First-principles data

| compound | symmetry | system | theory | remark | total magnetic moment per atom [μB/atom] |
|---|---|---|---|---|---|
| MnPS3 (manganese thiophosphate) | - | isolated sheet, constrained to the MnPSe3 lattice | rSCAN | - | 1.0 |
| TiCrRuN3 | P3m1 | at 6 GPa | GGA-PBEsol | - | 0.5 |
| Zr4Cr2C3N3 | P4mm | spins ferromagnetic | SCAN | doubtful: the cell isn't fully relaxed | 0.2 |
| Ni-Pd compound NiPd | P-6m2, hexagonal | constrained to the NiCu lattice | GGA-PBEsol | - | 0.5 |
| Se3TeV2 | Pmn21, orthorhombic | - | PBE+D3(BJ) | - | 0.3 |
| Pd-Co-Ni compound Pd2CoNi | P-6m2, hexagonal | constrained to the Fe2CoNi lattice | SCAN | - | 0.8 |
| RbMnPtF5 (rubidium manganese platinum fluoride) | Imma, orthorhombic | - | PBE+U | - | 0.0 |
| Co2F2O4Se | C2/c, monoclinic | - | PBE+U | - | 0.0 |
| InNi2O6Sb | R3, rhombohedral | - | GGA-PBEsol | not the ground state | 0.4 |
| rutile MnF2 | P42/mnm | +3.6% biaxial strain in the (001) plane, other dimensions held | PBE+U | not the ground state | 1.7 |
| LaYCo4Au4As4 | Pm | +2% uniaxial strain along [100], other dimensions held | GGA-PBEsol | - | 0.1 |
| Na2MnInF7 (sodium manganese indium fluoride) | Ima2, orthorhombic | - | PBE+U | - | 0.0 |